DFT results

V-substituted SiGe (F-43m, Ge-site dopant fraction 6.25%, dopant concentration 1.5×10²¹ cm⁻³), non-SOC calculation, ordered alloy host at its undoped r2SCAN lattice constants, periodic neutral impurity array / HSE06 on r2SCAN geometries (remark: not checked against measurements; its carriers are neither clearly free nor bound; the valence band edge is ill-defined) / mean energy of the minority-spin V d level in the conduction band (above the valence band edge): 2.21 eV / bottom of the minority-spin V d level in the conduction band (above the valence band edge): 2.05 eV / top of the minority-spin V d level in the conduction band (above the valence band edge): 2.28 eV / filling of the minority-spin V d level in the conduction band: 0.0 % / share on V of the minority-spin V d level in the conduction band: 38 %
hexagonal SiC (4H, P6₃mc) containing 7.6×10²⁰ V atoms/cm³ in place of 1.56% of the Si atoms, neutral dopants periodically arranged on quasi-cubic sites (4 C neighbors, C_s symmetry), undoped lattice constants from r2SCAN, SOC omitted / LAK on r2SCAN geometries (remark: not checked against measurements; another form is close in energy, and other methods may prefer it) / mean energy of the minority-spin V d level in the conduction band (above the valence band edge): 3.27 eV / bottom of the minority-spin V d level in the conduction band (above the valence band edge): 2.67 eV / top of the minority-spin V d level in the conduction band (above the valence band edge): 4.12 eV / filling of the minority-spin V d level in the conduction band: 0.0 % / share on V of the minority-spin V d level in the conduction band: 63 %